DFT results

According to DFT-PBEsol, Ti_Hf in tetratantalum hafnium pentacarbide (HfTa4C5) [R-3m, no. 166] (1 in 4) has a substitution energy of 0.2 eV. According to revPBE+D3(BJ), Br_Te in wurtzite cadmium telluride (1 in 18) (remark: doubtful: it includes the strain energy of another functional's geometry) has a substitution energy of 0.2 eV.